We ran DFT (PBE) on a two-dimensional (2D) nanosheet of HfSSe and found that its conduction band minimum below the vacuum level is 5.74 eV.